DFT results

Compound, Method, Remark, Result
"SiMgON glass (30.2 at.% Si, 8.5 at.% Mg, 46 at.% O and 15.3 at.% N)", r2SCAN+rVV10, a learned potential made the glass, density 2.630 g/cm^3; modulus of elasticity in tension 104 GPa; mean cation coordination number 4.13; average bond length 1.760 Å; formation energy per atom (E_form) -2.44 eV/atom
"amorphous SiO2–BaO (81 mol% SiO2, 19 mol% BaO)", r2SCAN with HSE06's shift, a learned potential made the glass, computed Tauc-plot optical bandgap 6.48 eV; refractive index at 633 nm 1.538
"amorphous Al2O3–La2O3–TiO2 (58.9 mol% Al2O3, 28 mol% La2O3, 13.1 mol% TiO2)", r2SCAN+rVV10, a learned potential made the glass, density 4.324 g/cm^3; modulus of elasticity in tension 104 GPa; mean cation coordination number 5.21; average bond length 2.090 Å; formation energy per atom (E_form) -3.41 eV/atom
amorphous Si52C26N22 (2.328 g/cc), r2SCAN with HSE06's shift, a learned potential made the glass; this method failed a lab check: refractive index, refractive index at 633 nm 2.582
amorphous In2O3-SnO2 (molar ratio 57.5:42.5), r2SCAN, a learned potential made the glass, ε(0) 15.9
amorphous Si0.71Y0.29O0.55N0.87, r2SCAN with HSE06's shift, a learned potential made the glass, computed Tauc-plot optical bandgap 4.44 eV; refractive index at 633 nm 1.999
"amorphous SnO2–ZrO2–HfO2–In2O3 (59.8 mol% SnO2, 22.7 mol% ZrO2, 14.4 mol% HfO2, 3.1 mol% In2O3)", r2SCAN with HSE06's shift, a learned potential made the glass, computed Tauc-plot optical bandgap 3.33 eV; refractive index at 633 nm 2.077
"amorphous SiO2–B2O3 (93 mol% SiO2, 7 mol% B2O3)", r2SCAN with HSE06's shift, a learned potential made the glass, computed Tauc-plot optical bandgap 8.22 eV; refractive index at 633 nm 1.461
"amorphous SnO2–ZnO–SiO2–Ga2O3 (40.7 mol% SnO2, 27.5 mol% ZnO, 22 mol% SiO2, 9.9 mol% Ga2O3)", r2SCAN+rVV10, a learned potential made the glass, density 5.293 g/cm^3; modulus of elasticity in tension 101 GPa; mean cation coordination number 4.95; average bond length 1.953 Å; formation energy per atom (E_form) -2.02 eV/atom
amorphous Al0.39Hf0.33Zr0.28O1.67N0.09, r2SCAN with HSE06's shift, a learned potential made the glass, computed Tauc-plot optical bandgap 4.73 eV; refractive index at 633 nm 2.031
amorphous Hf58Sr31Ta11 oxide, r2SCAN, a learned potential made the glass, ε(0) 16.8
amorphous Ga16As45Se39 (at.%), r2SCAN with HSE06's shift, a learned potential made the glass, refractive index at 1550 nm 3.226
amorphous Ga92In8 oxide, r2SCAN+rVV10, a learned potential made the glass, density 5.466 g/cm^3; modulus of elasticity in tension 123 GPa; mean cation coordination number 4.77; average bond length 1.919 Å; formation energy per atom (E_form) -1.99 eV/atom
amorphous As37Se63 (at.%), r2SCAN with HSE06's shift, "a learned potential made the glass; this method failed a lab check: Tauc gap, between like materials", computed Tauc-plot optical bandgap 1.57 eV
amorphous Sb31Se56S13 (at.%), r2SCAN+rVV10, a learned potential made the glass, density 4.883 g/cm^3; modulus of elasticity in tension 19.0 GPa; average bond length 2.580 Å; formation energy per atom (E_form) -0.113 eV/atom
"amorphous ZrO2–HfO2–La2O3–SiO2 (59.9 mol% ZrO2, 24.6 mol% HfO2, 7 mol% La2O3, 8.6 mol% SiO2)", r2SCAN+rVV10, a learned potential made the glass, density 6.231 g/cm^3; modulus of elasticity in tension 128 GPa; mean cation coordination number 6.27; average bond length 2.150 Å; formation energy per atom (E_form) -3.64 eV/atom
amorphous Si48Te52 (at.%), r2SCAN+rVV10, a learned potential made the glass, density 4.101 g/cm^3; modulus of elasticity in tension 25.7 GPa; average atomic coordination 2.97; average bond length 2.490 Å; formation energy per atom (E_form) 0.0539 eV/atom
amorphous HfO1.02N0.65, r2SCAN, a learned potential made the glass, ε(0) 23.9
amorphous Ge44Nb32Si24 oxide, r2SCAN+rVV10, a learned potential made the glass, density 3.446 g/cm^3; modulus of elasticity in tension 51.7 GPa; mean cation coordination number 4.43; average bond length 1.788 Å; formation energy per atom (E_form) -2.37 eV/atom
amorphous Co87Hf13 (at.%), r2SCAN, a learned potential made the glass, density 10.18 g/cm^3; average bond length 2.592 Å; formation energy per atom (E_form) -0.0115 eV/atom
amorphous Al37Si33B30 oxynitride with 21% N, r2SCAN+rVV10, a learned potential made the glass, density 2.491 g/cm^3; modulus of elasticity in tension 100 GPa; mean cation coordination number 3.82; average bond length 1.661 Å; formation energy per atom (E_form) -2.46 eV/atom
amorphous Ge47Sb15Se38 (at.%), r2SCAN with HSE06's shift, a learned potential made the glass, refractive index at 1550 nm 4.085
"amorphous ZrO2–Ta2O5 (80.2 mol% ZrO2, 19.8 mol% Ta2O5)", r2SCAN, a learned potential made the glass, ε(0) 23.0
amorphous SiO2-ZrO2 (molar ratio 75:25), r2SCAN with HSE06's shift, a learned potential made the glass, computed Tauc-plot optical bandgap 5.93 eV; refractive index at 633 nm 1.601